Simulation summary

Formula & Case & Functional & Remark & Result \\
\hline
SiO₂ on pseudomorphic Si₀.₇₅Ge₀.₂₅(001) with the in-plane lattice constant of Si & Si dangling bond (backed by two Si and one Ge, a model of the Pb1 centre) near the interface, 1.0 Å into the Si0.75Ge0.25 from interface 1, total charge 0, reaction: Si-H + HF → Si-F + H2 & hybrid DFT (HSE06) & one path at one site in one model; the products have a lower arrangement; not checked against measurements & E_a,rev 1.51 eV \\
polar o-Hf₀.₅Zr₀.₅O₂ with 6.25% of the cations replaced by Si & biaxially strained (-3%) (001) film, one Hf₁₅Zr₁₅Si₂O₆₄ special quasi-random supercell, monodomain state, direction 1 the long axis and direction 3 the polar axis, with P measured from fluorite & DFT (r2SCAN) & not checked against measurements & stiffness matrix element C44 91 GPa; stiffness matrix element C55 97 GPa; stiffness matrix element C66 131 GPa \\
SiO₂(101) surface (α-cristobalite) bearing 4.9 OH/nm² as single silanols & reaction O-SiH(NMe2)2* + H2O → O-SiH(NMe2)(OH)* + HNMe2 (co-reactant's ligand exchange; following O-H* + SiH(NMe2)3 → O-SiH(NMe2)2* + HNMe2; the grafted Si is bonded to one O of the surface), slab model with a 1.63 nm² lateral cell & ωB97M-V//r²SCAN+rVV10 & r2SCAN+rVV10 missed its lab check on barriers; a higher saddle may lie on the way & E_a from the adsorbed state 0.92 eV; TS energy vs. separated reactants 0.22 eV \\
low-density a-InGaZnO₄ (ρ = 4.75 g/cm³) & O atom (bonded to 1 In and 2 Ga; 2.53 Å from the defect) at an O vacancy (charge +2; the missing O was bonded to 2 Ga and 1 Zn; nearest metals Ga at 2.5 Å, Ga at 2.9 Å, Zn at 3.0 Å, Ga at 3.6 Å and In at 3.8 Å) & DFT (r2SCAN) & such values missed their lab check; a learned potential made the glass & ¹⁷O C_Q 5.54 MHz; electric field gradient asymmetry parameter 0.56 \\
the gas-phase dissociative ionization e⁻ + SiH2(NHMe2) → SiH(NHMe2)⁺ + H + 2 e⁻ & - & CCSD(T)//ωB97X-D3(BJ) & not checked against measurements & thermodynamic energy threshold E_thr at 0 K 9.35 eV \\
fluorinated wurtzite ZnO(101̄0) with 11.9 F/nm² & ligand transfer F* + TiCl4 → Cl* + TiFCl3, which hands Cl to a top Zn atom (originally bonded to 4 F and 1 O), periodic surface cell, 1.34 nm² in area & rev-vdW-DF2//r²SCAN+rVV10 & not checked against measurements; includes a rearrangement after desorption; the surface is metastable, as it has a lower form & reaction energy of the product desorption step -0.45 eV \\
W_3/CoSi₂(111) (bare, Si-Co-Si-terminated) & lowest-energy flat-lying configuration & r²SCAN+rVV10 & - & d_min(W-W) in the cluster 2.64 Å; nearest-neighbor distance to a surface Si atom 2.50 Å; total Bader charge of the cluster 1.05 e; μ_spin(cluster), Hirshfeld 0.1 Bohr magnetons; cluster adhesion energy referenced to the unrelaxed gas-phase cluster in its supported shape (positive means bound) 14.63 eV \\
clean TiN (100) facet & reaction PhNMe2 → C8H10N* + H* (by C-H scission, with the H going to the surface's N; PhNMe2 = N,N-dimethylaniline), 1.16 nm² of surface per supercell & optB88-vdW//r²SCAN+rVV10 & r2SCAN+rVV10 missed its lab check on barriers & activation barrier relative to the adsorbed state 1.52 eV; apparent activation energy relative to the separated reactants 0.11 eV \\